DFT results

hexagonal tantalum disilicide(0001) surface, thickness t = 8.7 Å by LDA => mean distance to the nearest neighbour 2.559 Å, distance between the film's outermost nuclei 6.667 Å, shortest distance between two atoms 2.510 Å
B32 LiZn(111) surface, thickness t = 7.1 Å by PBE => mean distance to the nearest neighbour 2.577 Å, distance between the film's outermost nuclei 6.401 Å, shortest distance between two atoms 2.547 Å
orthorhombic Ti3CN2(001) surface (space group Immm), thickness t = 18.0 Å by PBEsol => mean distance to the nearest neighbour 2.079 Å, distance between the film's outermost nuclei 16.38 Å, shortest distance between two atoms 2.004 Å
MnPdGe, (10-10)-oriented film, ca. 10 Å thick, outermost palladium exchanged for nickel by PBEsol => mean distance to the nearest neighbour 2.462 Å, height between the outermost atoms 8.297 Å, distance from a replaced site to the nearest atom of the rest of the film 2.293 Å